Computed values

Q: What does PBEsol give for the band of the O-H stretch of weakly hydrogen-bonded OH bonded to Hf and Si (one mode per cell) at the reacting site after the step O-HfCl3* + iPrOH → O-HfCl2(OiPr)* + HCl (earlier: HfCl4 binds at O-H and loses Cl as HCl) on α-cristobalite SiO2(101) with 4.9 single silanols per nm² (1.6 nm² cell) (remark: not checked against measurements; another conformer than in r2SCAN+rVV10; the product may have lower forms; rough, from few k-points)?
A: The infrared intensity (per cell, summed over both in-plane directions) is 860 km/mol.